| crystal | symmetry | case | method | remark | result |
|---|---|---|---|---|---|
| (101) surface of α-cristobalite SiO₂ with 4.9 Q³ silanols/nm² | - | band of the O-H stretch of weakly hydrogen-bonded OH2 bonded to Y (one mode per cell) at the reacting site after the step Y-O-H* + HfCl4 → Y-O-HfCl3* + HCl (earlier: YCp3 binds at O-H and loses Cp as CpH, then H2O replaces the grafted group's Cp with OH, releasing CpH (twice)), 1.6 nm² per periodic cell | PBEsol | such values missed their lab check in r2SCAN+rVV10; another conformer than in r2SCAN+rVV10; one OH had gained or lost an atom beforehand, which the equation doesn't show; the product may have lower forms | harmonic wavenumber 3627 cm-1 |
| MgO | Fm-3m | B on Mg's site next to F on O's site, charge 0, Cs symmetry, local vibrational mode: the highest of 2 | PBEsol at r²SCAN's lattice | its lab check passed, but had no case like this | harmonic wavenumber 929 cm-1 |
| amorphous HfO₂ with 6.7 OH/nm² | - | band of the bend of OH bonded to two Hf (the 2nd highest in wavenumber of 5 such; one mode per cell) at the reacting site before the step O-HfCl3* + H2O → O-HfCl2(OH)* + HCl (earlier: HfCl4 binds at O-H and loses Cl as HCl), 1.2 nm² per periodic cell | r²SCAN+rVV10 | such values missed their lab check in r2SCAN+rVV10; one small patch, and a learned potential made the glass | harmonic wavenumber 926 cm-1; harmonic wavenumber with D in place of H 668 cm-1 |
| (0001)-oriented β-Si₃N₄ with 6.0 NH₂ and 6.0 NH surface species per nm² | - | band of the N-H stretch of hydrogen-bonded NH bonded to two Si (one mode per cell) at the reacting site after the step N-H* + Si(nPr)(OMe)3 → N-Si(nPr)(OMe)2* + MeOH, 1.5 nm² per periodic cell | r²SCAN+rVV10 | such values missed their lab check in r2SCAN+rVV10; the product may have lower forms | harmonic wavenumber 3281 cm-1; harmonic wavenumber with D in place of H 2396 cm-1 |
| zinc-blende Si₀.₅Ge₀.₅ | - | Sb dopant on a Si site next to a F interstitial defect (Sb_Si–Fᵢ), an ordered alloy, charge 0, Cs symmetry, local vibrational mode: the 2nd highest of 5 found about its light atoms, mostly of atoms other than the defect's F | r2SCAN | the defect has a further local mode, which wasn't calculated | harmonic wavenumber 425 cm-1; harmonic wavenumber (64-site cell, one k-point) 427 cm-1; harmonic wavenumber (³⁰Si in place of ²⁸Si at a Si 1.84 Å from the defect's F) 420 cm-1 |
| bare Rh(111) surface | - | band of the Ti-Cl stretch of Cl bonded to Ti (one mode per cell) at the reacting site before the step TiCl3* → TiCl2* + Cl* (earlier: TiCl4 dissociates at its bond to Cl), 1.0 nm² per periodic cell | PBEsol | such values missed their lab check in r2SCAN+rVV10 | harmonic wavenumber 438 cm-1 |
| OH-functionalized Si(111) surface with one group bonded to each top-layer Si | - | loss peak (mostly the O-H stretch of OH bonded to Si) in the infrared difference spectrum (after less before, reacting groups only, field normal to the surface, 20 cm-1 line width) of the step O-H* + MoO2Cl2 → O-MoO2Cl* + HCl, 1.2 nm² per periodic cell | r²SCAN+rVV10 | an idealized termination; the product may have lower forms | harmonic wavenumber 3768 cm-1 |
| rutile GeO₂ | - | F dopant on an O site next to a Si dopant on a Ge site (F_O–Si_Ge), charge +1, C2v symmetry, local vibrational mode: the highest of 2, mostly of atoms other than the defect's Si and F | HSE06 at r²SCAN's lattice | its lab check passed, but had no case like this; may lie within the host's longitudinal optical band | harmonic wavenumber 900 cm-1 |
| amorphous InGaZnO₄ with 6.9 OH/nm² | - | band of the wag of SiH2 bonded to N and O (one mode per cell) at the reacting site before the step O-H* + O-SiH2(NHtBu)* → (O)2SiH2* + tBuNH2 (earlier: SiH2(NHtBu)2 binds at O-H and loses NHtBu as tBuNH2), 1.2 nm² per periodic cell | PBEsol | such values missed their lab check in r2SCAN+rVV10; one small patch, and a learned potential made the glass | harmonic wavenumber 871 cm-1 |
| bare Cu(100) | - | band of the symmetric N-C stretch of CH3 bonded to N (one mode per cell) at the reacting site after the step SiMe3(NMe2) → SiMe3* + NMe2*, 1.0 nm² cell | PBEsol | such values missed their lab check in r2SCAN+rVV10; the product may have lower forms | harmonic wavenumber 922 cm-1 |
| zinc-blende GaAs | F-43m | O on As's site next to interstitial H, charge 0, C3v symmetry, local vibrational mode: the 3rd highest of 4, shared by the defect's O and H, 2-fold degenerate | HSE06 at r²SCAN's lattice | the cell may be too small | harmonic wavenumber (64-site cell, one k-point) 411 cm-1 |
| monoclinic ZrO₂ | - | Al dopant on a Zr site next to a Si dopant on a Zr site (Al_Zr–Si_Zr), charge -1, C1 symmetry, local vibrational mode: the highest of 3 | PBEsol at r²SCAN's lattice | its lab check passed, but had no case like this | harmonic wavenumber (72-site cell, one k-point) 866 cm-1 |